Mg2ZnCdS3Se (P4/mmm) by rMS-RPBEl => density of electronic states g(E) within roughly 0.4 eV on either side of the Fermi level 0.074 states/eV per atom
AuGeAs2 (I-42d, tetragonal), neutral As monovacancy (VAs), vs. pure elements, 32 atoms/cell by PET-OMat-S (machine-learned potential) => defect formation energy 1.19 eV